Computed values

| Crystal | Symmetry | Theory | Elastic stiffness constant C33 [GPa] | Elastic stiffness constant C44 [GPa] | Poisson's ratio (Voigt–Reuss–Hill average) | Isotropic aggregate V_P [km/s] | Polycrystalline transverse sound velocity [km/s] | Debye characteristic temperature from elastic data [K] |
|---|---|---|---|---|---|---|---|---|
| CuCo3Ta2 | R-3m, no. 166 | HSE06 | 460.8 | 107.7 | 0.282 | 5.581 | 3.073 | 438.3 |
| CoNbSi | R-3m, no. 166 | r2SCAN | 301.5 | 87.31 | 0.298 | 6.757 | 3.624 | 487.4 |
| BaRh3Cu2 | P6/mmm | HSE06 | 193.3 | 57.38 | 0.333 | 4.462 | 2.232 | 288.1 |
| Pd8Cu | I4/mmm | r2SCAN | 217.3 | 76.67 | 0.372 | 4.651 | 2.098 | 288.4 |